Simulation summary

| Compound | System | Theory | Remark | Excess energy over a mechanical mixture of 0.875 perovskite CaTiO<sub>3</sub> and 0.125 perovskite KTaO<sub>3</sub> [meV per formula unit] |
|---|---|---|---|---|
| perovskite CaTiO3 with 1 K for Ca and 1 Ta for Ti in 8 formula units | one quasi-random cell, stress-free | r²SCAN+rVV10 | not checked against measurements; the perovskite cell's tilts and polarity may come from its cation order | 84.7 |